Computed values

Formula & Space group & Theory & Calculated band gap [eV] \\
\hline
ordered Ti$_{0.5}$Hf$_{0.5}$C & R$\bar{3}$m, No. 166 & LDA & 0.00 \\
LaPt4Ag & P-6m2 & optB88-vdW & 0.00 \\